Calculated properties

| Crystal | Case | Functional | Remark | Result |
|---|---|---|---|---|
| OH-covered bixbyite In<sub>2</sub>O<sub>3</sub>(111), bridging OH site density 3.4 per nm² | reaction O-H* + InMe2(OiPr) → O-InMe(OiPr)* + CH4 (first ligand exchange), in-plane supercell area 1.78 nm² | transition-state theory on r2SCAN+rVV10 | this method missed its lab check on barriers | base-10 logarithm of the rate constant (s⁻¹) at 100 °C, with the adsorbed state as the initial state -5.7; base-10 logarithm of the rate constant (s⁻¹) at 200 °C, with the adsorbed state as the initial state -1.7; base-10 logarithm of the rate constant (s⁻¹) at 300 °C, with the adsorbed state as the initial state 1.0; base-10 logarithm of the rate constant (s⁻¹) at 400 °C, with the adsorbed state as the initial state 2.8 |
| α-quartz SiO2(10-10) with 7.6 vicinal silanols per nm² | etch step (*O)Si(OH)3 + H2O(g) + H2O(g) → *OH + H2O(g) + Si(OH)4(g) (H2O breaking the last Si-O back bond, with a second H2O as the proton's relay; once the site has reacted with 2 H2O), 1.31 nm² cell | transition-state theory on HSE06-D3(BJ)//r2SCAN+rVV10 with a CCSD(T) cluster correction | r2SCAN+rVV10 missed its lab check on barriers; a higher saddle may lie on the way; other bonds change too; the products lie above the transition state | log10 of the forward rate constant (s⁻¹) at 25 °C, starting from the adsorbed reactant -17.6; log10 of the forward rate constant (s⁻¹) at 250 °C, starting from the adsorbed reactant -5.1; log10 of the forward rate constant (s⁻¹) at 600 °C, starting from the adsorbed reactant 1.5 |
| Ge(001)-(2×1):H surface, apart from the reacting sites | reaction GeH2* → Ge* + H2(g) (elimination from an adsorbed fragment; the group's H leaves with one of its own H atoms) bridging the two atoms of one dimer (Ge and Ge), in-plane supercell area 2.56 nm² | transition-state theory on RPBE//r2SCAN+rVV10 | not checked against measurements; the surface rearranged as it relaxed | log10 k (k in s⁻¹) at 300 °C 5.1; log10 k (k in s⁻¹) at 400 °C 6.3; log10 k (k in s⁻¹) at 500 °C 7.2 |
| (-111) surface of monoclinic HfO<sub>2</sub>, hydroxylated with 2.3 terminal and 2.3 bridging OH per nm² | reaction O-AlMe2* + H2O → O-AlMe(OH)* + CH4 (co-reactant's ligand exchange; following O-H* + AlMe3 → O-AlMe2* + CH4; the grafted Al is bonded to one O and one OH of the surface), A<sub>cell</sub> = 1.31 nm² | transition-state theory on r2SCAN+rVV10 | this method missed its lab check on barriers; a higher saddle may lie on the way; the barrier may be largely the molecule's release from another site | log_10 k(100 °C) for barrier crossing by the adsorbed reactant (k in s⁻¹) 1.0; log_10 k(200 °C) for barrier crossing by the adsorbed reactant (k in s⁻¹) 3.6; log_10 k(300 °C) for barrier crossing by the adsorbed reactant (k in s⁻¹) 5.3; log_10 k(400 °C) for barrier crossing by the adsorbed reactant (k in s⁻¹) 6.5 |